formula  case  method  remark  mean energy of the majority-spin In s level in the conduction band (above the valence band edge) [eV]  bottom of the majority-spin In s level in the conduction band (above the valence band edge) [eV]  top of the majority-spin In s level in the conduction band (above the valence band edge) [eV]  filling of the majority-spin In s level in the conduction band [%]  share on In of the majority-spin In s level in the conduction band [%]
heavily indium-doped ZnSe (F-43m, 1.4×10²¹ dopant atoms/cm³ on 6.25% of the zinc sites)  without spin-orbit coupling, periodic arrangement of neutral dopant atoms, undoped bulk r2SCAN cell dimensions  HSE06 on r2SCAN geometries  not checked against measurements; its carriers are neither clearly free nor bound  2.46  2.33  2.50  100  40